When vacant O site near the boundary between non-crystalline La2O3 and non-crystalline HfO2 (z = 4.9 Å into a-La2O3 (z = 0 at interface 1), bonding neighbors: 4 La) is calculated with HISS (remark: one site in one model; the same calculation in HSE06 missed its lab check), the effective correlation energy U_eff at charge state -1 is 0.19 eV.
We ran TASK on nitrogen vacancy (V_N) in the vicinity of the Al2O3/Al0.25Ga0.75N(0001) interface (interface 2: N-polar Al0.25Ga0.75N(000-1) against Al2O3, site 3.5 Å into Al0.25Ga0.75N with 4 Ga neighbours) (remark: one site in one model; the same calculation in HSE06 missed its lab check) and found that its effective correlation energy U_eff at charge state +1 is 2.61 eV and its effective correlation energy U_eff at charge state 0 is -0.03 eV.
When interstitial hydrogen close to the interface between HfO2 and GaAs(110) (6.2 Å into the GaAs from interface 2, the lower (110) face of GaAs against HfO2, bonded to 1 As + 1 Ga at charge +1, bonded to 1 Ga at charge -1) is calculated with HSE06 hybrid DFT (remark: one site in one model; its depth differs with its charge; this method missed its lab check), the effective correlation energy U_eff at charge state 0 is -0.92 eV.
When near-interfacial oxygen vacancy in the SiO2/Si(110) system (z = 2.4 Å into a-SiO2 (z = 0 at interface 1), bonding neighbors: 2 Si) is calculated with TASK (remark: one site in one model; not converged with the cell's size; the same calculation in HSE06 missed its lab check), the effective correlation energy U_eff at charge state +1 is -2.75 eV.
We ran TASK on H_i in the interfacial region of HfO2 on Ge(001) (0.1 Å into the Ge from interface 2, the lower (001) face of Ge against HfO2, bonded to 1 O at charge +1, bonded to 1 O at charge -1) (remark: one site in one model; includes a wider rearrangement of the stack; the H stays a proton, with its electrons on the stack's own atoms; its depth differs with its charge; the same calculation in HSE06 missed its lab check) and found that its effective correlation energy U_eff at charge state 0 is -2.30 eV.
When N-on-O substitutional defect near the amorphous Al2O3/amorphous InGa3Zn2O8 heterointerface (z = 0.7 Å into a-Al2O3 (z = 0 at interface 1), bonding neighbors: 3 Al) is calculated with HSE06 hybrid DFT (remark: one site in one model; a lower electronic state wasn't relaxed; includes a wider rearrangement of the stack; not converged with the cell's size; an unsure charge correction; its depth differs with its charge; this method missed its lab check), the effective correlation energy U_eff at charge state +4 is 1.17 eV and the effective correlation energy U_eff at charge state +3 is -1.86 eV.
When Zn on Hf's site near the interface of amorphous HfO2 on amorphous InGa3Zn2O8 (1.7 Å into the amorphous HfO2 from interface 1, at a site bonded to 6 O) is calculated with HSE06 hybrid DFT (remark: one site in one model; involves a charge at which the stack's own anions bond to each other; not converged with the cell's size; this method missed its lab check), the effective correlation energy U_eff at charge state -1 is -1.00 eV.
We ran TASK on interstitial H near the SiO2/Si0.75Ge0.25(110) interface, with Si0.75Ge0.25 strained to match Si (within amorphous SiO2, 1.3 Å off interface 1, attached to 1 O in charge state q = +1, to 1 Si in charge state q = -1) (remark: one site in one model; its rebonding leaves an atom further out short of a bond; the same calculation in HSE06 missed its lab check) and found that its effective correlation energy U_eff at charge state 0 is 0.19 eV.
We ran HISS on N-on-O substitutional defect near the amorphous Al2O3/amorphous InGaZnO4 heterointerface (z = 2.6 Å into a-Al2O3 (z = 0 at interface 2), bonding neighbors: 2 Al) (remark: one site in one model; includes a wider rearrangement of the stack; not converged with the cell's size; an unsure charge correction; its depth differs with its charge; the same calculation in HSE06 missed its lab check) and found that its effective correlation energy U_eff at charge state +4 is 1.97 eV and its effective correlation energy U_eff at charge state +3 is -2.38 eV.
When extra O atom at an interstitial site near the amorphous Al2O3/amorphous In3GaZn2O8 interface (d = 6.2 Å from interface 2 (a-In3GaZn2O8 side), In_1O_2 neighbour shell at q = +2, In_2Zn_1 at q = -2) is calculated with HISS (remark: one site in one model; not converged with the cell's size; the same calculation in HSE06 missed its lab check), the effective correlation energy U_eff at charge state +1 is 0.04 eV.
When an Al vacancy near the Si3N4/Al0.25Ga0.75N interface, polar faces of Al0.25Ga0.75N (site 5.8 Å inside Al0.25Ga0.75N from interface 1, where the metal face (0001) of Al0.25Ga0.75N meets Si3N4, with 4 N nearest neighbours) is calculated with HSE06 hybrid DFT (remark: one site in one model; a broken-symmetry spin state; this method missed its lab check), the effective correlation energy U_eff at charge state 0 is 0.71 eV.
When Y-on-Hf substitutional defect near the amorphous HfO2/amorphous InGaZn4O7 heterointerface (z = 0.7 Å into a-HfO2 (z = 0 at interface 1), bonding neighbors: 5 O) is calculated with r2SCAN meta-GGA (remark: one site in one model; involves a charge at which the stack's own anions bond to each other; the same calculation in HSE06 missed its lab check), the effective correlation energy U_eff at charge state 0 is 0.18 eV.
We ran HISS on O_i near the SiO2/4H-SiC interface, polar (0001) and (000-1) faces (2.0 Å into the amorphous SiO2 from interface 2, the C face, (000-1), of 4H-SiC against SiO2, bonded to 1 O + 1 Si at charge 0, bonded to 2 Si at charge -2) (remark: one site in one model; its rebonding leaves an atom further out short of a bond; not converged with the cell's size; its depth differs with its charge; the same calculation in HSE06 missed its lab check) and found that its effective correlation energy U_eff at charge state -1 is 1.33 eV.
We ran HSE06 hybrid DFT on extra H atom at an interstitial site near the amorphous La2O3/amorphous SiO2 interface (within amorphous La2O3, 4.0 Å off interface 1, attached to 1 O in charge state q = +2, to 2 La in charge state q = -1) (remark: one site in one model; the H stays a proton, with its electrons on the stack's own atoms; not converged with the cell's size; a charge may be bound only by the small cell; its depth differs with its charge; this method missed its lab check) and found that its effective correlation energy U_eff at charge state +1 is 3.37 eV.
We ran HISS on O_i at the SiO2/GaN interface for both polarities of GaN (0.2 Å into the GaN from interface 1, the Ga face, (0001), of GaN against SiO2, bonded to 4 Ga at charge +2, bonded to 3 Ga at charge -2) (remark: one site in one model; includes a wider rearrangement of the stack; the defect moves or rebonds away from this site; not converged with the cell's size; its depth differs with its charge; the same calculation in HSE06 missed its lab check) and found that its effective correlation energy U_eff at charge state 0 is 1.01 eV.
We ran HSE06 hybrid DFT on H_i in the interfacial region of Si2N2O on Si(001) (interface 1, 5.6 Å deep in Si, 2 bonded Si neighbours when charged +1, 1 when charged -1) (remark: one site in one model; its depth differs with its charge; this method missed its lab check) and found that its effective correlation energy U_eff at charge state 0 is -0.28 eV.
When N-on-O substitutional defect near the amorphous SiO2/amorphous InGaZnO4 heterointerface (z = 5.5 Å into a-SiO2 (z = 0 at interface 1), bonding neighbors: 2 Si) is calculated with TASK (remark: one site in one model; not converged with the cell's size; the same calculation in HSE06 missed its lab check), the effective correlation energy U_eff at charge state +1 is -0.39 eV.
When an extra hydrogen atom in an interstitial position near the boundary between Al2O3 (amorphous) and In2O3(001) (bixbyite) (within amorphous Al2O3, 0.6 Å off interface 2, attached to 1 O in charge state q = +1, to 2 Al in charge state q = -1) is calculated with HSE06 hybrid DFT (remark: one site in one model; its depth differs with its charge; this method missed its lab check), the effective correlation energy U_eff at charge state 0 is -3.65 eV.
We ran HSE06 hybrid DFT on an O vacancy near the interface of amorphous Al2O3 on ZnO(11-20) (4.2 Å into the amorphous Al2O3 from interface 2, at a site bonded to 3 Al) (remark: one site in one model; not converged with the cell's size; a lower structure may be missing; this method missed its lab check) and found that its effective correlation energy U_eff at charge state +1 is -2.66 eV.
We ran DD-PBE0 on N on O's site in amorphous In-Zn oxide (In:Zn = 1:2) (at an O site originally bonded to Zn at 2.00 Å, In at 2.08 Å, Zn at 2.09 Å, In at 2.09 Å) (remark: a learned potential made the glass; not checked against measurements, and a related check on crystals missed; a single hole may be bound too weakly; one site in one model; may include the glass's own relaxation; includes a lasting rearrangement of the glass; a lower form of another sort isn't counted) and found that its effective correlation energy U is -0.92 eV.
We ran HSE06 hybrid DFT on V_Ga near the interface of pseudomorphic Al0.25Ga0.75N on GaN(0001) (3.5 Å inside Al0.25Ga0.75N, measured from interface 2 with the N-polar (000-1) face of GaN, bonded to 4 N) (remark: one site in one model; a broken-symmetry spin state; this method missed its lab check) and found that its effective correlation energy U_eff at charge state 0 is 0.72 eV.
When H_i in the interfacial region of HfSiO4 on Si(001) (7.9 Å deep on the Si side of interface 2, lower Si(001)/HfSiO4, 2 Si bonds at q = +1, 1 Si bonds at q = -1) is calculated with TASK (remark: one site in one model; the same calculation in HSE06 missed its lab check), the effective correlation energy U_eff at charge state 0 is 0.00 eV.
When an interstitial C defect in the near-interface region of an Al2O3/4H-SiC(0001) stack (4.0 Å inside the a-Al2O3 layer from interface 2, the (000-1) C face of 4H-SiC, (1 Al, 2 O) bonding in the +2 charge state, 5 Al in the -4 charge state) is calculated with HSE06 hybrid DFT (remark: one site in one model; includes a wider rearrangement of the stack; the defect moves or rebonds away from this site; not converged with the cell's size; its depth differs with its charge; this method missed its lab check), the effective correlation energy U_eff at charge state -3 is 0.47 eV.
We ran HISS on H_i in the interfacial region of HfO2 on Si(001) (0.1 Å into the amorphous HfO2 from interface 2, the lower (001) face of Si against HfO2, bonded to 1 O at charge +1, bonded to 1 H at charge -1) (remark: one site in one model; its rebonding leaves an atom further out short of a bond; the defect moves or rebonds away from this site; its depth differs with its charge; the same calculation in HSE06 missed its lab check) and found that its effective correlation energy U_eff at charge state 0 is -0.91 eV.
We ran TASK on extra H atom at an interstitial site near the amorphous Al2O3/amorphous Si3N4 interface (within amorphous Al2O3, 0.5 Å off interface 2, attached to 1 O in charge state q = +1, to 2 Al in charge state q = -1) (remark: one site in one model; the H stays a proton, with its electrons on the stack's own atoms; its depth differs with its charge; the same calculation in HSE06 missed its lab check) and found that its effective correlation energy U_eff at charge state 0 is -1.62 eV.
When nitrogen vacancy (V_N) in the vicinity of the Al2SiO5/GaN(0001) interface (1.5 Å into the GaN from interface 1 (Ga-face (0001) GaN against Al2SiO5), site bonded to 4 Ga) is calculated with TASK (remark: one site in one model; a charge may be bound only by the small cell; the same calculation in HSE06 missed its lab check), the effective correlation energy U_eff at charge state -1 is 1.88 eV and the effective correlation energy U_eff at charge state -2 is -0.20 eV.
When near-interfacial oxygen vacancy in the GeO2/Ge(111) system (z = 3.0 Å into a-GeO2 (z = 0 at interface 1), bonding neighbors: 2 Ge) is calculated with HSE06 hybrid DFT (remark: one site in one model; not converged with the cell's size; this method missed its lab check), the effective correlation energy U_eff at charge state +1 is -1.86 eV.
We ran TASK on V_Ga near the interface of pseudomorphic In0.5Ga0.5As on InP(001) (5.2 Å into the In0.5Ga0.5As from interface 1, site bonded to 4 As) (remark: one site in one model; a broken-symmetry spin state; the same calculation in HSE06 missed its lab check) and found that its effective correlation energy U_eff at charge state -2 is 0.35 eV.
We ran HISS on interstitial hydrogen close to the interface of a-HfO2 on 1L WS2 (within amorphous HfO2, 6.0 Å off interface 1, attached to 1 O in charge state q = +1, to 2 Hf in charge state q = -1) (remark: one site in one model; not converged with the cell's size; its depth differs with its charge; the same calculation in HSE06 missed its lab check) and found that its effective correlation energy U_eff at charge state 0 is -3.92 eV.
When an O vacancy near the interface of orthorhombic HfO2(100) on amorphous Al2O3 (3.9 Å into the amorphous Al2O3 from interface 2, at a site bonded to 3 Al) is calculated with TASK (remark: one site in one model; a nearby site is lower; a lower state of another sort isn't counted; includes a wider rearrangement of the stack; not converged with the cell's size; a lower structure may be missing; the same calculation in HSE06 missed its lab check), the effective correlation energy U_eff at charge state +1 is -1.40 eV.
We ran TASK on O_i at the SiO2/Al0.25Ga0.75N interface for both polarities of Al0.25Ga0.75N (5.1 Å into the Al0.25Ga0.75N from interface 2, the N face, (000-1), of Al0.25Ga0.75N against SiO2, bonded to 2 Al + 2 Ga at charge +2, bonded to 3 Al at charge -2) (remark: one site in one model; not converged with the cell's size; the same calculation in HSE06 missed its lab check) and found that its effective correlation energy U_eff at charge state -1 is -1.10 eV.
When extra O atom at an interstitial site near the amorphous ZrO2/amorphous Al2O3 interface (within amorphous Al2O3, 5.1 Å off interface 2, attached to 2 O in charge state q = +2, to 3 Al in charge state q = -2) is calculated with TASK (remark: one site in one model; the defect moves or rebonds away from this site; not converged with the cell's size; the same calculation in HSE06 missed its lab check), the effective correlation energy U_eff at charge state -1 is -0.30 eV.